Simulation summary

TiMo2Cu (F-43m) by MACE-MPA-0 (machine-learned potential) -> bulk elastic modulus 183 GPa
Ca3Sb2 (P-3m1) by DFT (PBEsol) -> crystallographic density D_x 3.795 g/cc, average distance from each atom to its closest neighbor 3.141 Å, length of lattice vector a 5.217 Å, lattice parameter c 6.753 Å, mean distance between the Ca site and its first-shell neighbors 3.343 Å
L12 Pt3Al, under uniaxial strain of -2.25% in the [111] direction, other dimensions fixed by DFT (PBEsol) -> density of states within about 0.2 eV of the Fermi energy 0.628 states/eV per atom, Fermi-surface average of v_F 3.942 10⁵ m/s, strain energy per atom 10.45 meV atom⁻¹, applied uniaxial stress (σ > 0 for tension) -10.64 GPa
GaAl2BP4 (Pm) by hybrid DFT (HSE06) -> formation energy -0.47 eV/atom
VAu5 (P2/m), +1.5% biaxial strain in the (001) plane by DFT (r2SCAN) -> length of lattice vector a 4.239 Å, lattice parameter b 4.096 Å, lattice parameter c 6.355 Å, crystallographic density D_x 16.52 g/cc, average distance from each atom to its closest neighbor 2.832 Å, d_min(V–first shell) 2.832 Å
BaNiPF (P4/nmm), (001)-plane biaxial strain: +0.8% by DFT (LDA) -> density of states within about 0.2 eV of the Fermi energy 0.414 states/eV per atom
NbTi2Mo3 (Amm2) by r²SCAN+SOC -> density of states within about 0.2 eV of the Fermi energy 1.183 states/eV per atom
ZrCo4Cu (F-43m) by SevenNet-l3i5 (machine-learned potential) -> aggregate compressional wave velocity V_P 4.995 km/s, transverse wave speed c_T in a polycrystalline solid 2.146 km/s, Debye characteristic temperature from elastic data 308.3 K
SiTeS4 (P2/m) by MVS -> electron band mass 0.28 m_0
ScYPt2 (P4/mmm) by r²SCAN+SOC -> formation energy -1.27 eV/atom
TiCr2 (Fd-3m) by HSE12 (remark: without LO-TO splitting) -> maximum zone-center phonon frequency (no LO-TO splitting) 409 1/cm
ZrTi2Ag (P4/mmm) by hybrid DFT (HSE06) (remark: doubtful: it includes the strain energy of another functional's geometry) -> formation energy 0.09 eV/atom
MgCuP (P4/nmm) by vdW-DF2 -> volume 16.4 Å³/atom
TaMo3 (Cmcm) by MACE-MPA-0 (machine-learned potential) -> volume 16.3 Å³/atom
CdS (R3m) by hybrid DFT (HSE06) -> theoretical bandgap 2.18 eV; vs expt.: CdS (P63mc): band gap = 2.4 eV (295 K)
Ti3Te2 (I4/mmm) by rVV10 -> lowest zone-centre optic mode frequency (negative when imaginary) 60.15 1/cm
chalcopyrite ZnSnN2, (001)-plane biaxial strain: -1% by hybrid DFT (HSE06) -> theoretical bandgap 1.23 eV
Sr2AuBi (Fm-3m), on the lattice of Sr2AuSb by r²SCAN0 -> theoretical bandgap 1.33 eV
V4Fe3Co3Al2 (I4/mmm) by DFT (PBEsol) -> volume 11.4 Å³/atom
In2GeS (R-3m) by hybrid DFT (HSE06) -> formation energy -0.11 eV/atom
paramontroseite VO2, +2% biaxial strain parallel to (001), zero out-of-plane strain by HISS -> net magnetization 0.33 μB/atom
Mo4Si3Ge (C2/m) by PET-MAD-S 1.6 (machine-learned potential) -> lowest zone-centre optic mode frequency (negative when imaginary) 108.3 1/cm
Nb3Mo2Pd (P4/mmm) by PET-MAD-S 1.6 (machine-learned potential) -> C44 58.08 GPa, Poisson's ratio from the Hill-averaged bulk and shear moduli 0.321, aggregate compressional wave velocity V_P 5.330 km/s, transverse wave speed c_T in a polycrystalline solid 2.736 km/s, Debye characteristic temperature from elastic data 356.4 K
ordered Hf0.5Zr0.5Co2 (F-43m) by DFT (PBEsol) -> volume 13.0 Å³/atom
Cd3Hg2Se5 (R3m), +1% biaxial strain in the (10-10) plane by DFT (PBEsol) (remark: without LO-TO splitting) -> maximum zone-center phonon frequency (no LO-TO splitting) 186 1/cm
Cd4ZnS5 (I-4m2) by SevenNet-l3i5 (machine-learned potential) -> volume 24.9 Å³/atom
Ba2LuPO6 (Fm-3m) by hybrid DFT (HSE06) -> theoretical direct gap E_g,dir 6.285 eV
ordered Cd0.8Zn0.2Se0.4Te0.6 (Imm2) by BEEF-vdW -> volume 33.2 Å³/atom
MgTi2Cu3 (P4/mmm) by hybrid DFT (HSE06) -> volume 15.0 Å³/atom
V2B3 (Cmcm), +2% uniaxial strain parallel to [100] by hybrid DFT (HSE06) -> density of states within about 0.2 eV of the Fermi energy 0.302 states/eV per atom, strain energy per atom 5.105 meV atom⁻¹, applied uniaxial stress (σ > 0 for tension) 9.982 GPa
LuHfZr2 (Cmmm), constrained to the ScHfZr2 lattice by hybrid DFT (HSE06) -> density of states within about 0.2 eV of the Fermi energy 1.072 states/eV per atom, Fermi-surface average of v_F 4.387 10⁵ m/s
hcp Ru (P63/mmc), +2% uniaxial strain along [1-100], other dimensions held by EAM (force field) -> lowest zone-centre optic mode frequency (negative when imaginary) 169.0 1/cm